Calculated properties

Co3Si, (100)-oriented slab, thickness of about 8 Å, with substitution of the outermost Co by Ni by GGA-PBEsol -> average nearest-neighbor distance 2.399 Å, thickness d from the bottommost to the topmost atom 5.980 Å, nearest-neighbour distance from a substitution site to the rest of the slab 2.400 Å
(11-20)-oriented ZnHf2C surface (R-3m), t_film = 6.5 Å by r2SCAN meta-GGA -> average nearest-neighbor distance 2.320 Å, film thickness measured between the outermost atomic centers 4.863 Å, shortest interatomic distance 2.109 Å
(100)-oriented Mo8WTa2 surface (C2/m), t_film = 15.5 Å by r2SCAN meta-GGA -> average nearest-neighbor distance 2.688 Å, film thickness measured between the outermost atomic centers 14.55 Å, shortest interatomic distance 2.646 Å
GaIrV, (10-10)-oriented slab, about 12 Å thick, orientation given in the ordered crystal's axes, with silicon in place of the outermost gallium by GGA-PBEsol -> average nearest-neighbor distance 2.539 Å, thickness d from the bottommost to the topmost atom 10.55 Å, nearest-neighbour distance from a substitution site to the rest of the slab 2.519 Å
CsLiTlBi (R3m), (11-20) surface, 4.9 Å film by HSE06 hybrid DFT -> average nearest-neighbor distance 3.101 Å, film thickness measured between the outermost atomic centers 3.283 Å, shortest interatomic distance 2.679 Å
Np2Ni2In (P4/mbm), (100) surface, 10.5 Å film by GGA-PBEsol (remark: not the ground state) -> average nearest-neighbor distance 2.604 Å, film thickness measured between the outermost atomic centers 9.066 Å, shortest interatomic distance 2.471 Å
(101)-oriented GaCoZr4 surface (P4/mcc), t_film = 8.3 Å by r2SCAN meta-GGA -> average nearest-neighbor distance 2.607 Å, film thickness measured between the outermost atomic centers 6.848 Å, shortest interatomic distance 2.459 Å
BaZnIn (C2/m), (010) surface, 7.5 Å film by GGA-PBEsol -> average nearest-neighbor distance 2.919 Å, film thickness measured between the outermost atomic centers 5.491 Å, shortest interatomic distance 2.533 Å
PdNiZnIn (F-43m), (110) surface, 8.7 Å film by r2SCAN meta-GGA -> average nearest-neighbor distance 2.581 Å, film thickness measured between the outermost atomic centers 7.242 Å, shortest interatomic distance 2.502 Å
NbCu2Zn3 (P4/mmm), (110) surface, 8.0 Å film by r2SCAN meta-GGA -> average nearest-neighbor distance 2.530 Å, film thickness measured between the outermost atomic centers 6.146 Å, shortest interatomic distance 2.466 Å
(100)-oriented NiPt8 surface (I4/mmm), t_film = 8.2 Å by GGA-PBEsol -> average nearest-neighbor distance 2.646 Å, film thickness measured between the outermost atomic centers 6.675 Å, shortest interatomic distance 2.601 Å
(001)-oriented TaSr2N3 surface (C2/c), t_film = 18.7 Å by HSE06 hybrid DFT -> average nearest-neighbor distance 2.130 Å, film thickness measured between the outermost atomic centers 17.56 Å, shortest interatomic distance 1.864 Å
(010)-oriented Fe2Ti4As3 surface (Amm2), t_film = 5.5 Å by r2SCAN meta-GGA (remark: doubtful) -> average nearest-neighbor distance 2.516 Å, film thickness measured between the outermost atomic centers 4.332 Å, shortest interatomic distance 2.454 Å
(11-20)-oriented IrCuS2 surface (R-3m), t_film = 10.7 Å by r2SCAN meta-GGA -> average nearest-neighbor distance 2.188 Å, film thickness measured between the outermost atomic centers 8.795 Å, shortest interatomic distance 2.129 Å
Ni2AuAgSn4 (C2/m), (010) surface, 6.1 Å film by r2SCAN meta-GGA -> average nearest-neighbor distance 2.568 Å, film thickness measured between the outermost atomic centers 4.074 Å, shortest interatomic distance 2.505 Å
Ag5AuIn4Sb4 (P-1) by r2SCAN meta-GGA -> average nearest-neighbor distance 2.793 Å, Au–neighbour distance averaged over the 7 closest atoms 2.865 Å, Ag–neighbour distance averaged over the 7 closest atoms 2.888 Å